Simulation summary

crystal  space group  case  method  work function [eV]
tetragonal Cu1 Ga2 Te4(1 0 1) surface  I4̄2m, #121  film thickness 15.5 Å  HSE06  5.52